[DFT (PBEsol)] CuVAsO6 (No. 9): energy of formation = -1.46 eV/atom
[DFT (LDA)] TiVSiGe (No. 25) (remark: doubtful: it includes the strain energy of another functional's geometry): energy of formation = -0.35 eV/atom
[DFT (r2SCAN)] Nb3MoRu4 (Pmmm): energy of formation = -0.12 eV/atom
[PBE+U] CrAsO4F (No. 62): energy of formation = -1.90 eV/atom
[DFT (PBE)] HoMnRh (No. 62): energy of formation = -0.45 eV/atom
[DFT (PBE)] FeCoNi2B4 (No. 6) (remark: doubtful: it includes the strain energy of another functional's geometry): energy of formation = -0.31 eV/atom
[revPBE] Nb2Si3C5 (No. 160): energy of formation = 0.05 eV/atom
[DFT (r2SCAN)] CaSrTi2O6 (No. 38): energy of formation = -3.42 eV/atom